Simulation summary

When Pb2ScBiO6 [R-3] is calculated with HSE12, the calculated band gap is 3.21 eV.

When SrLaPt2P2 [P-3m1] is calculated with HSEsol, the calculated band gap is 0.00 eV.

When SiTe2 [Pa-3] is calculated with BEEF-vdW, the calculated band gap is 0.00 eV.

When Zn3Al3Si2TaO14 [P321] is calculated with WC, the calculated band gap is 3.25 eV.